Computed values

Formula  Symmetry  Case  Theory  Remark  Result
Sc₃P  Pnma, #62  Mg_Sc center (3-fold site), 1 out of 24  r²SCAN  doubtful: a label or description may not fit the structure that was computed  avg. dopant–NN distance (3 neighbors) 2.820 Å
γ-gallium selenide  R3m, #160  Ta_Se center (site 1 of 2), with 25% tantalum  rev-vdW-DF2  -  avg. dopant–NN distance (3 neighbors) 2.613 Å; volume change per atom -12.26 %